At the rev-vdW-DF2//r²SCAN+rVV10 level, the reaction [C6H6N]* + Ta(NMe2)5 → NMe2* + [C6H6N]Ta(NMe2)4* (Ta(NMe2)5 = pentakis(dimethylamido)tantalum) at a full inhibitor layer of aniline (bound by aniline → C6H6N* + ½ H2; 2.7 per nm²), less one molecule per cell, on bare W(110) (1.48 nm² cell) (remark: not checked against measurements) shows a reaction energy (from the separated reactants to the adsorbed products) of -0.61 eV.
According to r²SCAN+rVV10, the reaction [C4H9S]* + HfCl4 → Cl* + [C4H9S]HfCl3 at a full inhibitor layer of butanethiol (bound by BuSH → C4H9S* + ½ H2; 5.9 per nm²) on bare Cu(100) (1.01 nm² cell) (remark: not checked against measurements) has a reaction energy (from the separated reactants to the separated products) of 0.78 eV.
According to HSE06-D3(BJ)//r²SCAN+rVV10, the reaction [C4H9S]* + MoO2Cl2 → Cl* + [C4H9S]MoO2Cl* at a full inhibitor layer of butanethiol (bound by BuSH + OH* → C4H9S* + H2O; 3.8 per nm²), less one molecule per cell, on surface-hydroxylated (-111)-oriented monoclinic HfO2 carrying 2.3 terminally bound and 2.3 bridged OH per nm² (1.31 nm² cell) (remark: not checked against measurements; in the adsorbed product the ligand only bridges to the surface) has a reaction energy (from the separated reactants to the adsorbed products) of -1.97 eV.
At the optB88-vdW//r²SCAN+rVV10 level, the reaction [C6H6N]* + ZrCl4 → Cl* + [C6H6N]ZrCl3 at a full inhibitor layer of aniline (bound by aniline → C6H6N* + ½ H2; 4.5 per nm²) on bare TiN(100) slab (1.78 nm² cell) (remark: not checked against measurements; in the adsorbed product the ligand only bridges to the surface) shows a reaction energy (from the separated reactants to the adsorbed products) of 0.59 eV.
At the HSE06-D3(BJ)//r²SCAN+rVV10 level, the reaction O-H* + Mn(iPr-amd)2 → O-Mn(iPr-amd)* + HiPr-amd (Mn(iPr-amd)2 = bis(N,N'-diisopropylacetamidinato)manganese) on methylated amorphous SiO2 (a model of SiOCH), with 2.8 Si-CH3 and 1.4 OH per nm² (1.45 nm² cell) (remark: not checked against measurements; one patch of a glass that a learned potential made; the slab may have a lower form) shows a reaction energy (from the separated reactants to the adsorbed products) of -2.12 eV, a reaction energy (from the separated reactants to the separated products) of -0.44 eV and a desorption energy of the gaseous product of 1.67 eV.
At the optB88-vdW//r²SCAN+rVV10 level, the reaction O-H* + MoCl5 → O-MoCl4* + HCl at a full inhibitor layer of pyridine (bound by pyridine → C5H4N* + H*; 2.0 per nm²), less one molecule per cell, on model native oxide of Mo: a-MoO3, 4.1 OH nm⁻² (1.46 nm² cell) (remark: not checked against measurements; a structure isn't fully relaxed; its electronic state is in doubt; one patch of a glass that a learned potential made) shows a reaction energy (from the separated reactants to the adsorbed products) of -1.51 eV.
At the optB88-vdW//r²SCAN+rVV10 level, the reaction MoF6 → MoF5* + F* at a full inhibitor layer of butanal (bound by butanal → C4H7O* + ½ H2; 5.9 per nm²), less one molecule per cell, on bare (110) face of molybdenum (1.54 nm² cell) (remark: not checked against measurements; other bonds change too; the inhibitors move aside, over an unknown barrier) shows a reaction energy (from the separated reactants to the adsorbed products) of -1.97 eV.
According to r²SCAN+rVV10, the reaction Ge-H* + MoF6 → Ge-MoF5* + HF on Ge(100)-(2×1), with one H on each dimer atom (1.28 nm² cell) (remark: not checked against measurements; the path was followed in a higher electronic state) has a reaction energy (from the separated reactants to the adsorbed products) of -0.33 eV and a desorption energy of the gaseous product of 0.55 eV.